Q: What does r2SCAN+U give for a v(O)^{0} center in pyrophanite (manganese titanate) (R-3, no. 148)?
A: The change of the net moment by a vacancy is 0.00 μB.

Q: What does DFT (r2SCAN) give for a v(O)^{0} center in monticellite (calcium magnesium orthosilicate) (Pnma, no. 62)?
A: The change of the net moment by a vacancy is 0.00 μB.

Task: estimate the DFT (r2SCAN) result for a v(Fe)^{0} center in FeZrSi (Pnma, no. 62).
Answer: change of the net moment by a vacancy -2.25 μB

Q: What does DFT (r2SCAN) give for a v(N)^{0} center in AlSrSi5O2N7 (P1, no. 1)?
A: The change of the net moment by a vacancy is 1 μB.

Q: What does DFT (r2SCAN) give for a neutral Sr vacancy in Ba2Sr2Au3 (Cmcm)?
A: The change of the net moment by a vacancy is 0.00 μB.

Task: estimate the DFT (r2SCAN) result for a v(Ti)^{0} center in brannerite Ti2CeO6.
Answer: change of the net moment by a vacancy 0.00 μB

Task: estimate the DFT (r2SCAN) result for a neutral Ag vacancy in Ag3PS4 (Pmn21).
Answer: change of the net moment by a vacancy 0.00 μB

Q: What does hybrid DFT (HSE06) give for a v(O)^{0} center in GaCsO2 (Fd-3m, no. 227)?
A: The change of the net moment by a vacancy is 0.00 μB.

Q: What does r2SCAN+U give for a Va(O)^{0} center in MoV3O6 (R3, no. 146)?
A: The change of the net moment by a vacancy is 0.00 μB.

Q: What does DFT (r2SCAN) give for a v(Si)^{0} center in stetindite (cerium(IV) silicate)?
A: The change of the net moment by a vacancy is 2 μB.

Task: estimate the r2SCAN+rVV10 result for a v(In)^{0} center in magnesium indium sulfide (P4_122, no. 91).
Answer: change of the net moment by a vacancy 0.00 μB

Task: estimate the r2SCAN+rVV10 result for a neutral Te vacancy in BiCuTe2 (P3m1).
Answer: change of the net moment by a vacancy 0.00 μB

Q: What does DFT (r2SCAN) give for a neutral In vacancy in Cu2MgIn2S5 (Cm)?
A: The change of the net moment by a vacancy is 2.44 μB.

Q: What does DFT (r2SCAN) give for a v(Se)^{0} center in Bi3AsSe3 (P2_1/m, no. 11)?
A: The change of the net moment by a vacancy is 0.00 μB.

Q: What does DFT (r2SCAN) give for a v(S)^{0} center in ZnCu2SiTe2S2 (C2, no. 5)?
A: The change of the net moment by a vacancy is 0.00 μB.

Q: What does r2SCAN+rVV10 give for a v(Sb)^{0} center in RuSbS (P2_1/c, no. 14)?
A: The change of the net moment by a vacancy is 0.96 μB.